| Crystal | Space group | System | Theory | Volume [Å^3/atom] |
|---|---|---|---|---|
| Ge4 Ni1 Pd2 Pt1 | Pm, #6 | +4.5% strain applied along the [001] axis | DFT (r2SCAN) | 15.8 |
| Al3 In2 N7 Sc2 | I4/mmm, #139 | - | DFT (r2SCAN) | 10.6 |